First-principles data

| formula | space group | case | method | remark | calculated band gap [eV] |
|---|---|---|---|---|---|
| calcium bromide chloride | Cmmm | 1 + 1 superlattice | GW (G0W0 from LDA) | doubtful: a single step from semilocal orbitals may not be sound here | 7.68 |
| Pb1 Rh1 Sn1 | Cmce | 1 + 1 superlattice | optPBE-vdW | - | 0.00 |